Computed values

Within rev-vdW-DF2, cyclo-CCCHCHCHCH adsorbed on Ir(111) is found to have a net Bader charge on the adsorbate of -0.25 e, a work function change on adsorption (one adsorbate per 1.03 nm²) of -0.88 eV and a highest harmonic wavenumber of the adsorbate of 3098 cm-1.